## V5TcNi2 (space group P-4m2)
r2SCAN meta-GGA results
bulk modulus K: 228 GPa

## RaB2O4 (space group Pnnm)
HSE06 hybrid DFT results
computed band gap: 6.50 eV

## Ca5Ir3O12 (space group P-62m)
r2SCAN meta-GGA results
remark: the magnetic order is undecided
largest site-resolved magnetic moment: 0.73 μ_B
magnetization: 0.08 T
abs((N_↑ − N_↓)/(N_↑ + N_↓)) at EF: 35 %
energetic preference for ferromagnetism over the lowest-lying alternative ordering: -9 meV per magnetic atom

## Mn4Se3Br2 (space group P-3m1)
r²SCAN+rVV10 results
enthalpy of formation: -0.86 eV atom⁻¹

## Li2CdZnGeO5 (space group P2_1)
SCAN results
mass density: 4.87 g cm⁻³

## LaMgSiO4F (space group C2/c)
r2SCAN meta-GGA results
net magnetic moment μ: 0.00 μB/atom

## Cd3AsCl3 (space group Pm)
r²SCAN+rVV10 results
modulus of elasticity in shear: 7 GPa
elastic modulus (E): 20 GPa

## Y4MgI (space group P-6m2)
r2SCAN meta-GGA results
bulk modulus K: 41 GPa